Computed values

Within ωB97M-V/SMD//B3LYP-D4 with no outer waters, [Zn(C₃H₁₀N₂)(H₂O)₄]2+ (solvent: water) (octahedral, singlet, ligand bound by 2 amine N; ligand, in any protonation state: 1,3-diaminopropane) is found to have a lowest Wiberg bond order from Zn to the ligand's amine N of 0.16, a highest Wiberg bond order from Zn to the ligand's amine N of 0.17, a lowest Zn–OH2 Wiberg bond index of 0.09 and a greatest Zn–O_w Wiberg index among the water ligands of 0.10.